Computed values

formula & space group & case & theory & remark & result & experiment \\
\hline
ZnCdV₂O₇ (zinc cadmium vanadium oxide) & C2, No. 5 & - & DFT (PBEsol) & - & formation energy per atom -2.03 eV per atom & - \\
Al₃N₂As & Imm2, No. 44 & (100) surface plane, film thickness 4.9 Å & DFT (PBEsol) & - & ionization potential (IP) 5.14 eV & - \\
ZrMoN₂ (zirconium molybdenum nitride) & P-6, No. 174 & neutral molybdenum vacancy (V_Mo) (site 2 of 3), periodic cell with 36 atoms & r2SCAN meta-GGA & - & density of states within about 0.4 eV of the Fermi energy 0.324 states/eV per atom & - \\
Sc₂InN₃ (scandium indium nitride) & P-3m1, No. 164 & titanium atom occupying a scandium lattice site (Ti_Sc) (site 1 of 2), 1 out of 12 & PET-OMat-S (machine-learned potential) & - & substitution energy E_sub 0.64 eV & - \\
wurtzite GaN & P63mc & (10-10) surface, 8.3 Å film & vdW-DF-cx & doubtful: it includes the strain energy of another functional's geometry & surface energy 1.98 J m-2 & - \\
Sc₂CN & P4/mmm, No. 123 & - & optB88-vdW & - & density of states within about 0.4 eV of the Fermi energy 0.440 states/eV per atom; ScN–ScC mixing energy (Fm-3m endmembers as reference) 33.04 meV/atom & - \\
Ge₃Sn₄Si & Cm, No. 8 & - & DFT (PBE) & - & density of states within about 0.4 eV of the Fermi energy 0.134 states/eV per atom; Ge₃Si₅–Ge₃Sn₅ mixing energy (Cm endmembers as reference) 33.97 meV/atom & - \\
TiSn3S8 & R-3m & neutral Sn vacancy, 24-atom cell & r2SCAN meta-GGA & - & mean radial shift ⟨Δr⟩ of the defect's first neighbours (negative if inward) -0.168 Å; maximum host-atom displacement 0.844 Å & - \\
K2Bi3Pb & R-3m & - & PET-OMat-S (machine-learned potential) & - & formation energy per atom -0.29 eV per atom & - \\
PdTeSe & P3m1, No. 156 & - & rSCAN & - & density of states within about 0.4 eV of the Fermi energy 0.385 states/eV per atom & - \\
t-hafnium dioxide & - & (100) surface plane, film thickness 5.4 Å & HSE06@PBE & - & theoretical bandgap 4.29 eV & bulk HfO2 (phase not stated): band gap = 6.0 eV \\
Cd2Zn3S5 & Cm & neutral S-on-Cd antisite (site 1 of 2), 30-atom cell, from the pure elements & PW91 & doubtful: it includes the strain energy of another functional's geometry & energy of formation 3.12 eV & - \\
TiMoP2 & Imm2 & (010) surface, 6.6 Å film & DFT-LDA & - & theoretical bandgap 0.00 eV & - \\
CaSn₃S₄ (calcium tin sulfide) & Pm-3m, No. 221 & - & r2SCAN meta-GGA & - & average volume per atom 24.2 Å^3/atom & - \\
WGeSi & Ibam & (100) surface, 4.0 Å film & DFT (PBEsol) & - & work function φ 4.82 eV & - \\
titania (TiO₂) & Pnma, No. 62 & vanadium atom occupying a titanium lattice site, 1 out of 8 & RPBE+U & - & total magnetic moment per cell 1 Bohr magnetons; max. atomic spin moment m_s 1.012 Bohr magnetons & - \\
CeCu₂Ge₂ (cerium copper germanide) & I4/mmm, No. 139 & (100) surface plane, film thickness 4.2 Å & DFT (PBE) & - & work function φ 3.99 eV & - \\
HfZr₂TiN₄ (hafnium zirconium titanium nitride) & P2/m, No. 10 & tungsten atom occupying a zirconium lattice site (W_Zr) (site 2 of 2), 1 out of 8 & r²SCAN+rVV10 & doubtful: it includes the strain energy of another functional's geometry & substitution energy E_sub 3.75 eV & - \\
3R-molybdenum sulfide selenide & - & - & PBE+D3(BJ) & - & mass density 6.258 g/cm³; average nearest-neighbor distance ⟨d_NN⟩ 2.444 Å; unit-cell parameter a 3.216 Å; lattice parameter c 18.39 Å; average bond length from S to its 3 closest atoms 2.403 Å; average bond length from Se to its 3 closest atoms 2.526 Å & - \\
2H-tin(IV) sulfide & - & 2D sheet, 4 ML & HSE06 hybrid DFT & - & electron affinity (EA) 5.00 eV & SnS2 (P-3m1): electron affinity = 4.2 eV \\
YAlN₂ (yttrium aluminum nitride) & R-3m, No. 166 & (11-20) surface plane, film thickness 4.8 Å & HSE06 hybrid DFT & - & electron affinity (EA) 2.44 eV & - \\
InAlO₃ (indium aluminum oxide) & R32, No. 155 & neutral indium vacancy (V_In), periodic cell with 40 atoms & DFT (PBE) & - & total magnetic moment per cell 3 Bohr magnetons; max. atomic spin moment m_s 0.393 Bohr magnetons & - \\
ZrSeTe & P3m1, No. 156 & neutral tellurium vacancy (V_Te), periodic cell with 27 atoms & PBE+D3(BJ) & - & density of states within about 0.4 eV of the Fermi energy 0.378 states/eV per atom & - \\
Ta₂NbC₃ (tantalum niobium carbide) & P-3m1, No. 164 & neutral niobium vacancy (V_Nb), 24-atom cell, μ_i = μ_i(pure element) & DFT (PBEsol) & - & energy of formation 4.82 eV & - \\